DFT results

## SiC (carborundum) (P6_3mc, #186), Si-site Sc at the Si-core 90° partial (Shockley type, basal plane), 4H polytype, Burgers vector 1/3⟨1-100⟩, line along ⟨11-20⟩, glide plane (0001), core structure: glide set, with the double-period reconstruction, one defect per 12.3 Å of line
HSE06 on r2SCAN geometries results
remark: the same calculation in r2SCAN missed its lab check in Si
dislocation binding energy for a Fermi level 0.6 eV above the valence band maximum, positive if attractive: 3.23 eV
dislocation binding energy for a Fermi level 2.91 eV above the valence band maximum, positive if attractive: 1.49 eV

## GaAs (gallium monoarsenide) (F-43m, #216), Ga-site Au at a perfect (undissociated) screw dislocation, Burgers vector 1/2⟨110⟩, line along ⟨110⟩, core structure: glide set, reconstructed with a double period, one defect per 16.0 Å of line
HSE06 on r2SCAN geometries results
remark: the same calculation in r2SCAN missed its lab check in Si
dislocation binding energy for a Fermi level 0.17 eV above the valence band maximum, positive if attractive: 1.59 eV
dislocation binding energy for a Fermi level 1.16 eV above the valence band maximum, positive if attractive: 0.67 eV